Calculated properties

We ran RPBE on r2SCAN+rVV10 geometries on the Ru/o-Hf₀.₅Zr₀.₅O₂/Ru stack in short circuit ((111)-oriented Pca2_1 film, (0001)-oriented metal) (6 cation planes thick, ordered alloy, hcp Ru strained to fit the film, abrupt single-domain model, polarization counted from cubic fluorite, with V in place of all the outermost cations and 1/2 O added for each outermost cation at its top interface) (remark: not checked against measurements; sensitive to spin; such voltages were far off in lab checks, mostly with the wrong sign) and found that its built-in voltage V_bi (top minus bottom electron barrier, D = 0) is 0.30 V.

We ran RPBE on r2SCAN+rVV10 geometries on a shorted Hf₀.₅Zr₀.₅O₂-based FeCAP (Pca21 phase, (111) orientation) with Pt(111) electrodes (6 cation planes thick, ordered alloy, fcc Pt strained to fit the film, abrupt single-domain model, polarization counted from cubic fluorite, with 1/2 O added and 1/2 H added for each outermost cation at its top interface) (remark: not checked against measurements; an electrode reconstructed; such voltages were far off in lab checks, mostly with the wrong sign) and found that its built-in voltage V_bi (top minus bottom electron barrier, D = 0) is 0.41 V.

We ran LDA on r2SCAN+rVV10 geometries on a shorted capacitor of polar (Pca21) HfO2 (001) between W(110) electrodes (8 cation planes thick, bcc W strained to fit the film, abrupt single-domain model, polarization counted from cubic fluorite, with 1/2 O removed and 1/2 N added for each outermost cation at its top interface) (remark: not checked against measurements; such voltages were far off in lab checks, mostly with the wrong sign) and found that its built-in voltage V_bi (top minus bottom electron barrier, D = 0) is -0.38 V.

We ran TASK on r2SCAN+rVV10 geometries on the Mo/o-Hf₀.₅Zr₀.₅O₂/Mo stack in short circuit ((001)-oriented Pca2_1 film, (110)-oriented metal) (8 cation planes thick, ordered alloy, bcc Mo strained to fit the film, abrupt single-domain model, polarization counted from cubic fluorite, with Sc in place of all the outermost cations and 1/2 O removed for each outermost cation at its top interface) (remark: not checked against measurements; such voltages were far off in lab checks, mostly with the wrong sign) and found that its built-in voltage V_bi (top minus bottom electron barrier, D = 0) is 0.20 V.